{"formula": "SiF4 + HN(CH3)2 → SiF3N(CH3)2 + HF (gas-phase protonolysis)", "xc": "ωB97X-D3(BJ)", "Si-F distance (reacting bond in the first reactant) [Å]": 1.57, "Si-F Mayer bond order (reacting bond in the first reactant)": 1.20, "Hirshfeld charge on the Si in the first reactant [e]": 0.69, "H-N distance (reacting bond in the second reactant) [Å]": 1.01, "H-N Mayer bond order (reacting bond in the second reactant)": 0.98}
{"formula": "the transition state of the gas-phase ligand exchange AlF3 + SiCl(CH3)3 → AlClF2 + SiF(CH3)3", "case": "singlet path", "xc": "ωB97X-D3(BJ)", "Si-F distance (forming bond) [Å]": 2.02, "Si-F Mayer bond order (forming bond)": 0.40}
{"formula": "INT1 for aqueous HF/H3O⁺ cleavage of the Si-N bond in Si(NH2)3-NHSiF3, a silicon nitride cluster model", "case": "3 further explicit waters, etchant at 1 mol/L, its parts already together, associative path; at this point: adduct", "xc": "B3LYP-D4/C-PCM", "Si-F distance (new bond) [Å]": 1.764}
{"formula": "the product complex of the gas-phase ligand exchange SiHF3 + AlH3 → SiH2F2 + AlH2F", "case": "singlet", "xc": "ωB97X-D3(BJ)", "Si-F distance (bond that the reaction breaks) [Å]": 2.44, "Si-F Mayer bond order (bond that the reaction breaks)": 0.15, "Al-H distance (bond that the reaction breaks) [Å]": 3.46, "Al-H Mayer bond order (bond that the reaction breaks)": 0.00, "Si-H distance (bond that the reaction forms) [Å]": 1.46, "Si-H Mayer bond order (bond that the reaction forms)": 0.96}
{"formula": "transition state in the aqueous cleavage of the Si-F bond of Si(SiH3)3-F (a cluster model of silicon after a halogen's etch) by water", "case": "1 further explicit water, in pure water, direct path with no adduct; at this point: Si-O forms, Si-F breaks and 2 H transfers", "xc": "B3LYP-D4/C-PCM", "Si-F distance (bond to the leaving group) [Å]": 1.938, "magnitude of the imaginary frequency [cm-1]": 188, "Si-O distance (forming bond) [Å]": 1.747, "angle between the forming bond and the bond to the leaving group [degrees]": 82}
{"formula": "the transition state of the gas-phase ligand exchange SiF4 + SiCl(CH3)3 → SiClF3 + SiF(CH3)3", "case": "singlet path", "xc": "ωB97X-D3(BJ)", "Si-F distance (forming bond) [Å]": 1.98, "Si-F Mayer bond order (forming bond)": 0.43}